First-principles data

At the r²SCAN level, a (401) slab of Co1 Mn5 N7 Zn1 (Cm) shows a surface formation energy of 0.98 J/m2.
At the perturbation theory (r²SCAN) level, Au1 Lu1 Si1 (F$\bar{4}$3m) (temperature: 300, bands: hse06, carriers: holes, doping: 19) shows an electronic contribution to the dielectric constant as entered in AMSET of 18.1.
According to HSE, SrLa2O4 (R-3m) has a mean atomic volume of 19.9 Å^3/atom.
At the phonons at Γ and the response to a field (r²SCAN+rVV10) level, Al2 Mg1 Sb4 Sn1 (I$\bar{4}$) (temperature: 600, bands: hse06, carriers: electrons, doping: 19) shows a static relative permittivity supplied to AMSET of 13.2 and a ħω_po of 30 meV.
At the r²SCAN level, Cu2 S3 Si1 Te1 Zn1 (Cm) shows a r2SCAN-BTE κ$_l$ ∥ a at room temperature of 6.48 W/(m·K), a b-axis κ$_l$ at room temperature obtained by solving the BTE with the r²SCAN functional of 5.11 W/(m·K), a κ$_{ph}$ ∥ c (300 K, BTE, r2SCAN) of 5.87 W/(m·K), a phonon mean free path at 50% cumulative lattice thermal conductivity at room temperature (BTE, r2SCAN) of 137.7 nm, an average lattice thermal conductivity κ$_L$ at room temperature without isotope scattering (Boltzmann transport equation, r2SCAN) of 5.74 W/(m·K) and a four-phonon contribution to the total scattering rate of heat-carrying phonons at room temperature (BTE, r2SCAN) of 12.6 %.
At the r²SCAN level, a (01$\bar{1}$2) slab of Mo4 Nb3 (R$\bar{3}$m) shows a surface formation energy of 3.25 J/m2.
According to r²SCAN+rVV10, RhTe2 (Pnnm) has a net magnetization of 0.00 μB per atom.
According to Boltzmann equation in r²SCAN+U, with O's mass set to 48, Cu1 O2 Pd1 (Pmna) (temperature: 300, mass of: O, mass: 48.0) (remark: without scattering by spins) has a b-axis κ$_L$ at room temperature (r2SCAN+U, phonon BTE, one element's mass altered) of 37.84 W/(m·K) and a κ$_L$ along c at room temperature (r2SCAN+U BTE, modified mass for one element) of 41.08 W/(m·K).
At the r²SCAN level, Fe4 Ga11 Ge1 (P2/m) shows a bulk modulus K of 112 GPa.
At the rev-vdW-DF2 level, La1 Se1 Sn1 (P4/nmm) shows a crystallographic density D$_x$ of 6.62 g/cm^3, a formation energy ΔE$_{cp}$ relative to the most competing phases of 36 meV/atom and a DOS at the Fermi level of 0.57 per eV per atom.
According to AMSET without the carriers' screening of phonons (r²SCAN's bands fitted to HSE06's, with spin-orbit coupling), Cd5 Mg3 Se16 (R$\bar{3}$) (temperature: 600, bands: hse06, carriers: holes, doping: 19) has a μ$_h$ (AMSET, 600 K) of 13 cm2/V·s, a hole mobility μ$_h$ at 600 K along the second-highest-mobility axis (AMSET) of 13 cm2/V·s, a polar optical phonon (POP) fraction of intrinsic hole scattering at 600 K of 97 %, a Fröhlich scattering rate for holes in the pristine material at 600 K of 210.1 per ps, an AMSET-calculated mobility at 600 K for a hole concentration of 10¹⁹ cm⁻³ of 12 cm2/V·s and an AMSET-predicted p-type electrical conductivity at a carrier density of 10¹⁹ cm⁻³ and T = 600 K of 19 S/cm.
At the r²SCAN level, a (101) slab of Ga1 Sn2 Ta5 (I4/mcm) shows a surface formation energy of 1.83 J/m2.